VMo2Se2S4 (P3m1); r²SCAN+U+rVV10 and HSE06; highest polar longitudinal optical phonon frequency 465 cm^-1
V₃AlO₉ (C2/c); DFT-r2SCAN; highest polar longitudinal optical phonon frequency 1067 cm^-1